Calculated properties

MoPt2, (001) film, about 12 Å thick
functional: DFT-PBE
electronic DOS in a window of about ±0.2 eV centered on the Fermi energy: 0.850 states/eV per atom

(001) MoW2Si6 surface in #21, thickness t = 6.6 Å
functional: vdW-DF-C09
WF: 4.32 eV

BiInSe3 in R3m
functional: PET-MAD-S 1.6+D3(BJ) (machine-learned potential)
volume per atom: 26.7 Å³/atom

WTeMoO9 in P3m1
functional: PET-OMat-S (machine-learned potential)
Hill shear modulus: 122.7 GPa
VRH-averaged elastic modulus E: 304.7 GPa
Γ-point frequency of the computational cell's topmost phonon branch: 985.7 cm⁻¹

(001) PbI2 surface in #136, thickness t = 4.7 Å
functional: DFT-PBE
theoretical electronic band gap: 2.54 eV
measured: bulk PbI2 (hexagonal, P-3m1): band gap 2.32 eV (298 K)

LiBSe2 in P3m1, (11-20) surface, 5.3 Å film
functional: DFT-PBE
remark: doubtful: it includes the strain energy of another functional's geometry
surface energy: -0.22 J/m²

Sn2SeTe in R-3m, (11-20) surface, 8.7 Å film
functional: PET-OMat-S (machine-learned potential)
surface energy: 0.17 J/m²

CuY2NaS4 in #63
functional: DFT-PBEsol
lattice constant a: 3.854 angstrom
b-axis length: 12.88 angstrom
lattice parameter c: 13.47 angstrom